compound	symmetry	method	p-type doping limit above the VBM [eV]	n-type doping limit (E_CBM − E_F) [eV]
monoclinic GeSi8	No. 4	the study of doping limits (r2SCAN+rVV10, against HSE06's band edges)	-0.55	-0.90